PBE predicts that Pd5AuSn2 (space group Amm2) has an electronic DOS in a window of about ±0.2 eV centered on the Fermi energy of 0.372 states/eV per atom.